Simulation summary

CdO<sub>6</sub>Sn<sub>2</sub>Zn in #146, neutral Sn on the Zn site, relative to the pure elements, supercell of 40 atoms by r²SCAN (remark: doubtful) -> formation energy 1.94 eV
NbRu<sub>2</sub>Si<sub>2</sub>Sr in #99, W substitutional on Nb, 1 of 4 replaced by SevenNet-l3i5 (machine-learned potential) -> substitution energy 1.40 eV
rhombohedral In<sub>2</sub>O<sub>3</sub>, Cd substitutional on In, 12.5% Cd doping by PBEsol -> net spin moment of the cell 1 μB, largest spin moment on one atom 0.149 μB
Al<sub>5</sub>CuW<sub>2</sub> in #123 by r²SCAN -> density of states within about 0.4 eV of the Fermi level 0.115 states/eV per atom
Ag2GeS3 in Cmc21, (010) surface, 7.0 Å film by PBEsol -> ionization potential 5.71 eV
cubic O<sub>3</sub>SnSr by PBEsol -> lattice constant a 4.064 Å, density 6.291 g/cm³, mean distance to the nearest neighbour 2.200 Å, mean distance from Sr to its 12 nearest neighbours 2.874 Å [measured: O3SnSr (orthorhombic, Pnma): density 6.56 g/cm³ (powder, X-ray density)]
fcc Cu by r²SCAN -> density of states within about 0.4 eV of the Fermi level 0.273 states/eV per atom
HgSeTeZn in #160, (11-20) surface, d<sub>slab</sub> = 8.8 Å by PBE+D3(BJ) (remark: doubtful: it includes the strain energy of another functional's geometry) -> surface energy 0.25 J/m²